monoclinic Cr2TiO4 (space group C2/c) / HISS / calculated widest gap near the Fermi level: 4.032 eV / calculated gap between filled and empty levels: 4.032 eV / largest spin moment on one atom: 3.214 μB